RbAlO$_{2}$ (rubidium aluminum oxide) [#122], (110) surface plane, d$_{slab}$ = 11.9 Å by WC → calculated bandgap 3.1 eV
Mo$_{3}$VSe$_{7}$Te [#156] by rVV10 → elastic stiffness c13 14.40 GPa, elastic stiffness c33 53.87 GPa, elastic stiffness c44 12.90 GPa, largest local spin magnetic moment μ$_{spin}$ 0.922 μ_B, isotropic Poisson ratio (VRH) 0.251